Task: estimate the WC result for Al2 Ba1 Hf1 O6 (#121).
Answer: calculated lowest direct bandgap 3.417 eV

Q: What does r²SCAN give for a 2D sheet of tantalum(IV) sulfide?
A: The workfunction is 5.12 eV.

Q: What does GGA-PBEsol give for Fe2 Pd1 Ru1 (#123) (at 6 GPa) (remark: doubtful)?
A: The density of states within about 0.4 eV of the Fermi energy is 1.246 states/eV per atom and the largest local magnetic moment (spin contribution) is 2.737 μB.

Task: estimate the PET-OMat-S (machine-learned potential) result for ScGaO3 (C2/m) (+1.12% shear strain between [001] and [010]).
Answer: strain energy 0.285 meV/atom and shear stress 0.640 GPa